Computed values

According to rev-vdW-DF2, OH adsorbed on Ni-terminated δ-Ni2Si(100) (axes b < a < c) has a net Bader charge of the adsorbate of -0.74 e, a Δφ on adsorption at 1.05 nm² per adsorbate of -0.19 eV and a wavenumber of the stiffest harmonic adsorbate mode of 3604 cm^-1.

According to rev-vdW-DF2, atomic H adsorbed on Ru(0001) precovered with 5.9 N per nm² (1.02 nm² cell) has a net Bader charge of the adsorbate of -0.21 e, a ΔWF on adsorption of 0.00 eV and a wavenumber of the stiffest harmonic adsorbate mode of 1182 cm^-1.

According to r2SCAN+rVV10, MeOH adsorbed on bare CoSi2(111), ending in a Si-Co-Si trilayer (molecularly adsorbed at 0.91 per nm²) has a net Bader charge of the adsorbate of -0.05 e and an adsorbate-induced work-function shift, Δφ of -1.07 eV.

According to r2SCAN+rVV10, C₂H₄ on an a-SiO₂ surface with an OH density of 4.1 nm⁻² (molecularly adsorbed at 0.69 per nm²) (remark: one small patch, and a learned potential made the glass; the surface is metastable, as it has a lower form; at best metastable, as a reacted form is lower in r2SCAN+rVV10) has a net Bader charge of the adsorbate of 0.05 e and a ΔE_vac on adsorption of -0.05 eV.